Computed values

fluorinated alpha-Al₂O₃(0001), 15.3 F/nm², reaction AlBr3* → Al vacancy + AlBr3(g) at a top Al atom (originally bonded to 3 O and 3 F), 1.37 nm² surface cell by RPBE//r2SCAN+rVV10 (remark: not checked against measurements) => energy change on desorption of the etch product -0.28 eV
gas-phase dissociative ionization e⁻ + ScH(OMe)2 → Sc(OMe)2 + H⁺ + 2 e⁻ by B2GP-PLYP-D3(BJ)//ωB97X-D3(BJ) (remark: not checked against measurements) => thermochemical threshold at 0 K 16.57 eV
interstitial O₂ in an amorphous In–Ga–Zn oxide with atomic ratio In:Ga:Zn = 5:1:6, site by a void, relaxed structure for q = 0: triplet O₂, zero metal coordination on each O by DD-PBE0 (remark: a learned potential made the glass; not checked against measurements, and a related check on crystals missed; one site in one model) => effective correlation energy U_eff 0.98 eV
Ru at the Σ9 (111)/(-1-15)[1-10] asymmetric tilt grain boundary in fcc Cu, one solute atom per 1.00 nm² by r2SCAN meta-GGA (remark: only its sign was checked against measurements) => Rice-Wang ΔW_sep per solute, most favorable free-surface site on either side of the fracture (< 0 embrittling) 0.11 eV, change in work of separation per unit area (solute at its most stable site on either fracture surface) 0.02 J/m^2
BaPt5 (space group P6/mmm), r2SCAN structure by PBEsol + Boltzmann transport with a constant mean free path (remark: the same calculation in r2SCAN missed its lab check; the mean Hall coefficient's sign depends on the scattering that is assumed; may not be converged) => ordinary low-field Hall coefficient RH for B ∥ a at 295 K (negative for electrons) -1.08 ×10⁻¹⁰ m³/C, ordinary Hall coefficient R0 in the low-field limit (T = 295 K, H ∥ c, negative for electrons) 0.888 ×10⁻¹⁰ m³/C, directionally averaged low-field Hall coefficient R0 at T = 295 K -0.423 ×10⁻¹⁰ m³/C
CH₃CNHCH₂* → CH₃CNHCH* + H* on Ir(111) by optB88-vdW//rev-vdW-DF2 (remark: the same calculation in rev-vdW-DF2 missed its lab check) => forward activation barrier from the adsorbed reactant 0.60 eV
HI adsorbed on OH-terminated amorphous SiO₂ (4.1 OH nm⁻²), adsorbed as the whole molecule, 0.69 per square nanometre by ωB97M-V//r2SCAN+rVV10 (remark: the same calculation in r2SCAN+rVV10 missed its lab check; one small patch, and a learned potential made the glass; the surface is metastable, as it has a lower form) => binding energy to the surface (negative if bound) -0.39 eV
baddeleyite (ZrO₂), Ti(Zr) center, charge +2, spin 1, about C1 symmetry, nucleus: O with 3 Zr at 2.06 to 2.14 Å, 4.99 Å from the atom with the most spin by DD-PBE0 on HSE06 geometries (remark: a lower, rearranged state exists; the sign means little, as η is near 1) => ¹⁷O quadrupole coupling constant -0.90 MHz
gas-phase dissociative ionization e⁻ + Zn(nPr) → Zn⁺ + nPr + 2 e⁻ by r2SCAN-D4//ωB97X-D3(BJ) (remark: not checked against measurements) => thermochemical threshold at 0 K 9.95 eV
SiI₂OCH(CH₂N(CH₃)₂)(CH₃)* → SiIOCH(CH₂N(CH₃)₂)(CH₃)* + I* on the Si-terminated NiSi₂(111) surface by r2SCAN+rVV10//rev-vdW-DF2 (remark: the same calculation in rev-vdW-DF2 missed its lab check) => forward activation barrier from the adsorbed reactant 0.73 eV
Rh (space group Fm-3m, No. 225), freestanding (100) thin film (t = 1.14 nm), 6 layers of atoms, upper face decorated with ordered fluorine adatoms (6.9 nm⁻²), J ∥ [001], T = 300 K by PBEsol on rescaled r2SCAN geometries (remark: not checked against measurements) => G_ball/W 20.9 G₀/nm, area-normalized ballistic conductance 1.43 ×10¹⁵ S/m², (G_bal/A)/(G_bal/A)_bulk 0.597, fraction of bulk conductivity at the same constant scattering time 0.381, ballistic conductance relative to the clean film along the same crystal direction 0.742
TiN(001)/a-HfO₂/TiN(001) MIM structure, Ti atom (bonded to 4 N at 1.98 to 2.13 Å; 3.5 Å from the defect's centre; in the electrode's outer plane) at Al on N's site (2.6 Å into the amorphous HfO2 from the electrode's outer plane) in a stack by PBEsol ΔSCF on r2SCAN geometries (remark: atoms' shifts narrowly missed their lab check; one small model of the interface; the stack has a lower, rebuilt form; includes a wider rearrangement of the stack; atoms move off their sites) => defect-induced shift in the Ti 2p binding energy of the same atom -0.72 eV, Ti 2p core-level shift in the initial-state approximation, with respect to the same atom in the absence of the defect -0.84 eV, contribution of final-state screening to the titanium 2p XPS shift compared with the same atom without the defect 0.12 eV
gas-phase DI channel e⁻ + SiFBr₃ → 2e⁻ + SiFBr₂⁺ + Br by r2SCAN-D4//ωB97X-D3(BJ) (remark: not checked against measurements) => thermochemical threshold at 0 K 11.87 eV
HF-facilitated hydrolytic rupture of the boron–fluorine bond of [B(OH)₃-F]⁻ under aqueous conditions, 3 further explicit waters, etchant at 1 mol/L, a second alternative to the lowest path found, dissociative path by LC-ωPBE-D3(BJ)/SMD//B3LYP-D4 (remark: this method missed its lab check) => effective activation Gibbs energy at 25 °C (maximum rise above the lowest preceding minimum, reactants included) 45.1 kJ mol⁻¹
I41/amd TiO₂ (anatase) as a freestanding (001) slab 6 cation layers thick, 2×2 cell, with 1 × (3 O replaced by 2 N) on each face per 57 Å² cell by r2SCAN+rVV10 (remark: not checked against measurements) => surface stress f along the 7.55 Å cell axis (f > 0 for tension) 3.80 N/m, tension-positive surface stress at right angles to the cell's 7.55 Å side 3.84 N/m, magnitude of the surface shear stress along the 7.55 Å cell edge 0.00 N/m
Ca₂Zn₃Sn₆ (space group Cmcm, No. 63), geometry optimized at the r²SCAN level, axis convention c < a < b by r2SCAN + Boltzmann transport with a constant mean free path (remark: not checked against measurements) => three-axis average of the transverse orbital MR at a field-mean free path product of 100 T nm 9.9 %, three-axis average of the transverse orbital MR at a field-mean free path product of 1000 T nm 190 %, longitudinal orbital magnetoresistance Δρ/ρ at Bℓ = 100 T nm, averaged over three axes 4.4 %, longitudinal orbital magnetoresistance Δρ/ρ at Bℓ = 1000 T nm, averaged over three axes 53 %